DFT results

formula	case	functional	remark	ΔE_B(O 1s, initial state) with respect to the pristine-film O average [eV]	initial-state O 1s core-level binding energy shift relative to the same atom in the defect-free structure [eV]
amorphous phase of In-Ga-Zn-O with 2:3:1 cation stoichiometry	O atom (bonded to 3 Ga; 3.14 Å from the defect) at interstitial H (charge -1; as a hydroxyl; nearest metals In at 2.6 Å, Ga at 2.8 Å, In at 2.9 Å, Ga at 3.0 Å and In at 3.1 Å)	r2SCAN	not checked against measurements; a learned potential made the glass; metals trap two of the electrons, and in HSE06 such forms are almost never as stable as charge +1; includes a lasting rearrangement of the glass; without the cell's charged background, about 0.2 eV higher per unit of positive charge; with the core hole its sign may differ	0.32	0.13
Ga-Zn-O in the amorphous phase (Ga:Zn at. ratio 2:1)	O atom (neighbours Ga at 1.85 Å (which has 4 O), Ga at 1.88 Å (5 O), Ga at 1.93 Å (4 O); 2.61 Å from the defect) at an O vacancy (charge 0; the missing O was bonded to 2 Ga and 1 Zn; nearest metals Ga at 1.4 Å, Zn at 1.7 Å, Ga at 1.8 Å, Zn at 3.3 Å and Ga at 3.5 Å)	r2SCAN	not checked against measurements; a learned potential made the glass; with the core hole its sign may differ	0.19	0.28